DFT results

At the optB88-vdW level, Si3C (space group P-1, triclinic) shows a density of states within about 0.4 eV of the Fermi level of 0.111 states/eV per atom.